the (11-21) twin boundary in WC-type WC
functional: DFT-PBEsol
remark: not checked against measurements
work of separation: 6.74 J/m²

Σ25 (430)[001] symmetric tilt grain boundary in rock-salt TiN
functional: DFT-PBEsol
remark: not checked against measurements
work of separation: 2.50 J/m²

hcp Ru(0001)–Cl–Ru(0001) junction with 7 Cl atoms per nm², stack given from the bottom upwards, close-packed rows aligned
functional: RPBE
remark: the same calculation in r2SCAN missed its lab check; an idealized interface
work of separation (at the weakest cut): 0.69 J/m²

CsCl-type RuAl(110)/12.7 Cl atoms per nm²/CsCl-type RuAl(110) junction, stack given from the bottom upwards, close-packed rows aligned
functional: DFT (r2SCAN)
remark: this method missed its lab check; an idealized interface; a small or negative work is unsure; it has moments that may be an artifact
work of separation (at the weakest cut): 0.04 J/m²

the Σ29 (423)[11-2] symmetric tilt grain boundary in CsCl-type RhAl
functional: DFT (r2SCAN)
remark: not checked against measurements
work of separation: 3.10 J/m²

Σ77 (8-23)[11-2] symmetric tilt grain boundary in fcc Al
functional: DFT (r2SCAN)
remark: not checked against measurements
work of separation: 1.68 J/m²

bcc-W(110)/O/bcc-W(110) with an interfacial O areal density of 3.5 nm⁻², stack given from the bottom upwards, close-packed rows aligned
functional: RPBE
remark: the same calculation in r2SCAN missed its lab check; an idealized interface; the parted faces rebuild
work of separation (at the weakest cut): 4.43 J/m²

Σ13 (31-40)[0001] symmetric tilt grain boundary in hcp Ti
functional: DFT-PBEsol
remark: not checked against measurements; a lower structure may exist; the work of separation may be too high; may not be converged; the boundary is a wide layer; the boundary was relaxed in a higher electronic state
work of separation: 4.20 J/m²

Σ3 (110) twist grain boundary in fcc Cu
functional: RPBE
remark: not checked against measurements; a lower structure may exist; the cut leaves faces that lie above the crystal's plain ones
work of separation: 2.16 J/m²

(101̄5)/(101̄5) symmetric tilt interface with common [12̄10] axis between two grains of hcp Zr
functional: DFT (r2SCAN)
remark: not checked against measurements; r2SCAN puts another bulk phase lower; the work of separation may be too high; may not be converged; may depend on the cell's size
work of separation: 2.98 J/m²

Σ5 (001) twist grain boundary in diamond-cubic C
functional: hybrid DFT (HSE06)
remark: not checked against measurements
work of separation: 8.22 J/m²

(302) boundary between rutile SnO₂ grains tilted symmetrically about [010]
functional: DFT-PBEsol
remark: not checked against measurements; a lower structure may exist
work of separation: 1.55 J/m²

the Σ3 (110) twist grain boundary in bcc Mo
functional: DFT-PBEsol
remark: not checked against measurements
work of separation: 5.64 J/m²

Σ49 (9-14)[11-2] symmetric tilt grain boundary in fcc Rh
functional: RPBE
remark: not checked against measurements
work of separation: 3.10 J/m²

CsCl-type IrAl with a Σ3 (441)/(225)[11̄0] asymmetric tilt grain boundary
functional: DFT (r2SCAN)
remark: not checked against measurements
work of separation: 3.40 J/m²

Σ3(221̄)/(001)[11̄0] asymmetric tilt boundary of body-centered cubic niobium
functional: DFT (r2SCAN)
remark: not checked against measurements
work of separation: 4.15 J/m²